Computed values

Ni at the (10-12)[1-210] symmetric tilt grain boundary in hcp Ru, substitutional solute on the Ru site, 2.92 atoms nm⁻²; LAK + Landauer transport (remark: the same calculation in r2SCAN missed its lab check on pure metals' clean boundaries; may not be converged); increase in resistance-area product over the clean boundary -0.045 fΩ m²; specific resistance 0.505 fΩ m²; 1 − T̄ (T̄ = mean electron transmission probability) 46.9 %; Landauer G/A 0.9275 ×10¹⁵ S/m²
bcc Mo Σ9 (114)[1-10] symmetrical tilt grain boundary containing O, interstitial segregant, 4.75 atoms/nm² of boundary; PBEsol + Landauer transport (remark: the same calculation in r2SCAN missed its lab check on pure metals' clean boundaries); increase in resistance-area product over the clean boundary 0.209 fΩ m²; specific resistance 1.05 fΩ m²; 1 − T̄ (T̄ = mean electron transmission probability) 57.1 %; Landauer G/A 0.5434 ×10¹⁵ S/m²
interstitial F at the asymmetric 52.2° grain boundary (3 -4 0)/(2 -11 10) (Σ75) in fcc Cu, site ranked 3 of 62 from the most stable by a learned potential, 1.04 solute atoms per nm²; r²SCAN + Landauer transport (remark: this method missed its lab check on pure metals' clean boundaries; may depend on the cell's size); increase in resistance-area product over the clean boundary 0.077 fΩ m²; specific resistance 0.272 fΩ m²; 1 − T̄ (T̄ = mean electron transmission probability) 24.1 %; Landauer G/A 0.8861 ×10¹⁵ S/m²